* the reaction SiHCH2CHCH2* → SiCH2CHCH2* + H* on Ni-terminated δ-Ni2Si(100) (axes b < a < c): r2SCAN+rVV10//rev-vdW-DF2 (remark: not checked against measurements) reaction energy at infinite separation of the adsorbed species -0.15 eV
* pristine Ru(0001), reaction Ru(EtCp)2 → C14H17Ru* + H* (by C-H scission; Ru(EtCp)2 = bis(ethylcyclopentadienyl)ruthenium) at a full inhibitor layer of benzenethiol (bound by PhSH → C6H5* + S* + ½ H2; 1.9 per nm²), less one molecule per cell,, 1.57 nm² cell: r2SCAN+rVV10 (remark: not checked against measurements; no path to this product was searched; the inhibitors move aside, over an unknown barrier) reaction energy to the adsorbed products, relative to the separated reactants -1.89 eV
* fragmentation of surface-bound MoO₂(NH₃)Cl₂ into surface-bound MoO₂Cl₂ and NH₃ on the (001) face of beta-Mo₂N terminated by molybdenum and nitrogen: r2SCAN+rVV10//rev-vdW-DF2 (remark: this method puts whole depositions too far uphill; the program warned about an electronic state) reaction energy at infinite separation of the adsorbed species -0.11 eV
* elementary step CH₃N(C)CH₂* + * → CH₃N(C)CH* + H* on W(110): optB88-vdW//rev-vdW-DF2 (remark: not checked against measurements) reaction energy at infinite separation of the adsorbed species -0.35 eV
* elementary step CNH₂* + * → CNH* + H* on Mo(111): rev-vdW-DF2 (remark: not checked against measurements) reaction energy at infinite separation of the adsorbed species -0.40 eV
* H transfer from adsorbed CH₃CH₂OH to adsorbed acac, giving Hacac* + CH₃CH₂O*, on Ir(111), Hacac: acetylacetone (enol), acac: acetylacetonate: rev-vdW-DF2 (remark: not checked against measurements) reaction energy at infinite separation of the adsorbed species 0.21 eV
* transformation of surface-bound Cp into surface-bound CHCHCHCHCH on Co(0001): r2SCAN+rVV10//rev-vdW-DF2 (remark: not checked against measurements) reaction energy at infinite separation of the adsorbed species 0.16 eV
* dissociation of adsorbed CH₃CNCH₃ into CH₃NCCH₂* and H* on Al-terminated RuAl(100): r2SCAN+rVV10//rev-vdW-DF2 (remark: not checked against measurements) reaction energy at infinite separation of the adsorbed species 0.39 eV
* Si0.5Ge0.5(100)-(2×1), with one H on each dimer atom, reaction Si-H* + PH3 → Si-PH2* + H2, 1.22 nm² cell: HSE06-D3(BJ)//r2SCAN+rVV10 (remark: not checked against measurements; one random arrangement of the alloy) reaction energy to the adsorbed products, relative to the separated reactants -0.42 eV, ΔE_r for non-interacting reactants going to non-interacting products -0.36 eV, desorption energy of the gaseous by-product 0.06 eV
* reaction Cu(hfac)* + O* → Cu(CF3C(O)CC(CF3)O)* + OH* on Cu(111), hfac: hexafluoroacetylacetonate: r2SCAN+rVV10//rev-vdW-DF2 (remark: this method puts whole depositions too far uphill) reaction energy at infinite separation of the adsorbed species 0.03 eV
* methylated a-SiO₂ slab modeling SiOCH, bearing 2.8 Si-CH₃ groups and 1.4 OH groups per nm², reaction O-H* + Ru(EtCp)(dmpd) → O-Ru(dmpd)* + EtCpH (Ru(EtCp)(dmpd) = (2,4-dimethylpentadienyl)(ethylcyclopentadienyl)ruthenium), 1.45 nm² cell: ωB97M-V//r2SCAN+rVV10 (remark: not checked against measurements; one patch of a glass that a learned potential made; the slab may have a lower form) reaction energy to the adsorbed products, relative to the separated reactants 0.49 eV, ΔE_r for non-interacting reactants going to non-interacting products 1.97 eV, desorption energy of the gaseous by-product 1.48 eV
* the reaction N2* → 2 N* on Si-terminated tetragonal MoSi2(112) precovered with 9.7 N per nm², 1.24 nm² cell: RPBE//rev-vdW-DF2 (remark: not checked against measurements; the surface itself rearranges; the layer rearranges into a lower form than its reference; the layer has a lower arrangement that the search missed; may include a further rebuilding of the surface) reaction energy at infinite separation of the adsorbed species -0.27 eV
* dissociation of adsorbed CH₃NH₂ into CH₃NH* and H* on Si-terminated NiSi₂(111): RPBE//rev-vdW-DF2 (remark: not checked against measurements) reaction energy at infinite separation of the adsorbed species -0.19 eV
* reaction Ta((CH3)3CN)(N(CH3)2)(NH2)* → Ta((CH3)3CN)(N(CH3)2)(NH)* + H* on N-terminated ε-TaN(10-11): r2SCAN+rVV10//rev-vdW-DF2 (remark: this method puts whole depositions too far uphill) reaction energy at infinite separation of the adsorbed species -1.04 eV
* amorphous HfO₂ with 6.7 OH per 100 Å² of surface, reaction [C4H10O3P]H* + HfCl4 → [C4H10O3P]HfCl3* + HCl at a full inhibitor layer of butylphosphonic acid (bound by BuPO3H2 + OH* → PC4H10O3* + H2O; 3.3 per nm²), 1.19 nm² cell: HSE06-D3(BJ)//r2SCAN+rVV10 (remark: not checked against measurements; one patch of a glass that a learned potential made; the separated products may be too high) ΔE_r for non-interacting reactants going to non-interacting products -0.82 eV
* bare Ge(100), with buckled dimers (p(2×2)), reaction GeH4 → GeH3* + H*, 1.28 nm² cell: HSE06-D3(BJ)//r2SCAN+rVV10 (remark: not checked against measurements) reaction energy to the adsorbed products, relative to the separated reactants -1.51 eV
* non-crystalline silicon oxycarbide containing 9 atom % C but no H (simulation cell Si₄₂C₁₀O₆₄), reaction Si-C + H2O → Si-OH + H-C of one molecule with one Si-C bond, at one 1.94 Å bond picked for a low transition state, with the attacked Si bonded to 3 O and 1 C, and the leaving C to 4 Si at angles of 106°, 110° and 114° to the bond: PBE0-D3(BJ) on r2SCAN+rVV10 geometries (remark: the same calculation in r2SCAN+rVV10 missed its lab check on reaction energies; the glass is a bond-switching model) E(product) − E(empty glass) − E(free molecule) -1.33 eV
* the reaction Al(N(CH3)2)(EtCp)* → Al(N(CH3)2)* + (EtCp)* on Al/Co-terminated CoAl(110): r2SCAN+rVV10//rev-vdW-DF2 (remark: this method puts whole depositions too far uphill; the slab's lower magnetic state isn't used) reaction energy at infinite separation of the adsorbed species -0.04 eV
* SiClF₃* → SiF₃* + Cl* on the Si/Ti-terminated C54-TiSi₂(131) surface (lattice parameters a < b < c): r2SCAN+rVV10//rev-vdW-DF2 (remark: not checked against measurements) reaction energy at infinite separation of the adsorbed species -1.94 eV
* reaction Ni(tmeda)Cl2* + H* → Ni(tmeda)Cl* + HCl* on Ni/Si-terminated NiSi(111), tmeda: tetramethylethylenediamine: RPBE//rev-vdW-DF2 (remark: this method puts whole depositions too far uphill) reaction energy at infinite separation of the adsorbed species 0.01 eV
* amorphous TiO2 with 4.1 OH per nm², reaction O-H* + Ru(tmm)(CO)3 → O-Ru(CO)3(tmm·H)* (Ru(tmm)(CO)3 = tricarbonyl(trimethylenemethane)ruthenium) at a full inhibitor layer of butanethiol (bound by BuSH + OH* → C4H9S* + H2O; 2.7 per nm²), 1.46 nm² cell: HSE06-D3(BJ)//r2SCAN+rVV10 (remark: not checked against measurements; a surface atom is drawn up, over an unknown barrier; one patch of a glass that a learned potential made) reaction energy to the adsorbed products, relative to the separated reactants -0.36 eV
* the reaction SiF2* → SiF* + F* on Si-terminated Mo5Si3(110): rev-vdW-DF2 (remark: not checked against measurements) reaction energy at infinite separation of the adsorbed species 0.50 eV
* hydroxylated m-ZrO₂(-111) with 4.5 bridging OH/nm², reaction O-[C4H12NSi]* + MoO2Cl2 → O-MoOCl2(O[C4H12NSi])* at a full inhibitor layer of bis(dimethylamino)dimethylsilane (bound by SiMe2(NMe2)2 + H* → SiC4H12N* + C2H7N; 2.3 per nm²), less one molecule per cell,, 1.33 nm² cell: HSE06-D3(BJ)//r2SCAN+rVV10 (remark: not checked against measurements; other bonds change too) reaction energy to the adsorbed products, relative to the separated reactants -0.89 eV
* CH₂C(O)O(ads) → CH₂(ads) + CO₂(ads) on Ni(111): RPBE//rev-vdW-DF2 (remark: not checked against measurements) reaction energy at infinite separation of the adsorbed species -0.51 eV
* bare TiN(100), reaction Ru(EtCp)2 → C14H17Ru* + H* (by C-H scission, on the surface's metal atoms; Ru(EtCp)2 = bis(ethylcyclopentadienyl)ruthenium) at a full inhibitor layer of 1,3-dimethylimidazol-2-ylidene (bound by IMe → C5H7N2* + ½ H2; 3.4 per nm²), 1.78 nm² cell: rev-vdW-DF2//r2SCAN+rVV10 (remark: not checked against measurements; other bonds change too) reaction energy to the adsorbed products, relative to the separated reactants 0.52 eV
* CoCl₂ + SiCl₃ → CoCl + SiCl₄ reaction with all species adsorbed on Co/Si-terminated CoSi(100): rev-vdW-DF2 (remark: this method puts whole depositions too far uphill) reaction energy at infinite separation of the adsorbed species 1.71 eV
* NH₂/NH-terminated amorphous Si₃N₄ (4.3 NH₂/nm², 4.3 NH/nm²), reaction BuSH → SBu* + H* (by S-H scission, opening one of the surface's Si-N bonds; BuSH = butanethiol), 1.16 nm² cell: r2SCAN+rVV10 (remark: not checked against measurements; its edge-sharing tetrahedra may be unusually reactive; one patch of a glass that a learned potential made; the slab has a lower form) reaction energy to the adsorbed products, relative to the separated reactants -0.73 eV
* the reaction RuCl2(CO)* → RuCl2* + CO* on Ru/Si-terminated CsCl-type RuSi(110): optB88-vdW//rev-vdW-DF2 (remark: this method puts whole depositions too far uphill) reaction energy at infinite separation of the adsorbed species -0.18 eV
* reaction Ir(acac)* → Ir* + acac* on Si-terminated IrSi(011) (axes b < a < c), acac: acetylacetonate: RPBE//rev-vdW-DF2 (remark: this method puts whole depositions too far uphill) reaction energy at infinite separation of the adsorbed species 0.48 eV
* ALD surface step Ti(CH₃)I₃* + H* → TiI₃* + CH₄* on the Al-terminated γ-TiAl(110) slab: r2SCAN+rVV10//rev-vdW-DF2 (remark: this method puts whole depositions too far uphill; the slab's lower magnetic state isn't used) reaction energy at infinite separation of the adsorbed species 0.15 eV
* clean GaSb(110), reaction P (adatom) + Sb (top layer) → P (top layer) + Sb (adatom) (an adatom's exchange into the top layer), 1.58 nm² cell: HSE06-D3(BJ)//r2SCAN+rVV10 (remark: not checked against measurements) ΔE_rxn -0.18 eV
* SiBrI(ads) → SiBr(ads) + I(ads) on TiSi(210) (Si termination, b < c < a setting): r2SCAN+rVV10//rev-vdW-DF2 (remark: not checked against measurements) reaction energy at infinite separation of the adsorbed species 0.13 eV